Simulation summary

Task: estimate the LAK on r²SCAN geometries result for an O atom (bonded to 1 In, 1 Ga and 1 Zn; to 2 In and 1 Zn without the defect; 2.55 Å from the defect) at interstitial H (charge -1; as H on metal; nearest metals In at 1.8 Å, In at 2.0 Å, Ga at 2.7 Å, Zn at 2.7 Å and Zn at 3.0 Å) in amorphous-phase InGaZnO4 (remark: such values missed their lab check; a learned potential made the glass; usually not the lowest form at this charge; includes a lasting rearrangement of the glass).
Answer: quadrupole coupling C_Q of ¹⁷O 2.11 MHz

Q: What does LAK ΔSCF on r²SCAN geometries give for a Zn atom (neighbours O at 1.92, 1.94, 1.97 and 2.17 Å; nearest metal Ga at 2.91 Å; 2.41 Å from the defect) at interstitial H (charge +1; as a hydroxyl; nearest metals Zn at 2.3 Å, Zn at 2.4 Å, Ga at 2.5 Å, Zn at 2.5 Å and Zn at 2.6 Å) in amorphous gallium-zinc oxide (1:2 Ga:Zn) (remark: not checked against measurements; a learned potential made the glass; without the cell's charged background, about 0.2 eV higher per unit of positive charge)?
A: The core-level Zn 2p binding-energy shift (relative to its element's mean in the defect-free film) is 0.73 eV.